Simulation summary

According to DFT (r2SCAN), a Vac_Ti× center in hexagonal B4 Nb1 Ti1 in P6/mmm, #191 (simulation box of 24 atoms) has a D(E) averaged from about 0.4 eV below to about 0.4 eV above EF of 0.164 states/eV per atom. At the DFT-PBE level, orthorhombic O4 Pt1 Ru1 in Cmmm, #65 shows a D(E) averaged from about 0.4 eV below to about 0.4 eV above EF of 0.540 states/eV per atom.